{"formula": "amorphous InGaZnO4 (cooled at 3 K/ps)", "case": "In atom (neighbours O at 2.05, 2.08, 2.16, 2.19 and 2.29 Å; nearest metal In at 3.14 Å; 4.93 Å from the defect) at an O vacancy (charge +1; the missing O was bonded to 1 In, 1 Ga and 2 Zn; nearest metals Ga at 1.8 Å, Zn at 1.9 Å, In at 2.5 Å, Zn at 2.8 Å and Ga at 3.6 Å)", "xc": "HSE06 on r²SCAN geometries", "remark": "not checked against measurements; a learned potential made the glass; it may ionize in a larger cell; this method's Ga and In couplings were 30 to 70% too small in two measured radicals; the isotropic part lacks core polarization; this form is never the stable one in HSE06", "isotropic part of the ¹¹⁵In hyperfine tensor [MHz]": 168, "smallest-magnitude principal value of the ¹¹⁵In hyperfine tensor [MHz]": 165, "principal hyperfine parameter A_ii of ¹¹⁵In (second largest in magnitude) [MHz]": 165, "largest-magnitude eigenvalue of the In-115 hyperfine matrix [MHz]": 175}